We ran r2SCAN+rVV10 on Hf0.5Zr0.5O2:Ga (Pca2₁, 6.25% cation-site substitution, 1.56% of O sites vacant for charge balance) ((111) film, +2% biaxial strain, Hf15Zr15Ga2O63 SQS cell, homogeneous polarization switching via Pbcm with O crossing the cation planes) and found that its mean anion displacement relative to the cations is 0.801 Å and its average effective charge carried by an anion during switching is -2.02 e.

When Gd–Ga co-doped polar o-phase Hf0.5Zr0.5O2 (Pca2_1) with Gd on 3.12% and Ga on 3.12% of cation sites, compensated by vacancies on 1.56% of O sites (σ = 0, one Hf15Zr15GdGaO63 SQS supercell, coherent polarization reversal with polar/spacer layer exchange) is calculated with r2SCAN+rVV10, the mean anion displacement relative to the cations is 0.523 Å and the average effective charge carried by an anion during switching is -1.96 e.

We ran r2SCAN+rVV10 on Pca2₁ ZrO2 (stress-free, uniform polarization reversal with oxygen crossing the cation planes, through Pbcm) and found that its mean anion displacement relative to the cations is 0.695 Å and its average effective charge carried by an anion during switching is -2.02 e.

We ran r2SCAN+rVV10 on La-doped wurtzite Al0.67Sc0.33N with La on 8.33% of cation sites ((0001) epitaxial film, biaxial strain of -3%, alloy modelled by one Al28Sc16La4N48 SQS, spatially uniform P reversal passing through hexagonal BN-like layers) and found that its mean anion displacement relative to the cations is 1.248 Å and its average effective charge carried by an anion during switching is -2.90 e.